1. Br3FHLi5 (space group #8): HSE lowest Γ-point phonon frequency excluding acoustic modes (imaginary reported as negative) -360.0 1/cm
2. K2ThBr6 (space group P-31m), -2% uniaxial strain along [11-20]: rVV10 lowest Γ-point phonon frequency excluding acoustic modes (imaginary reported as negative) -25.97 1/cm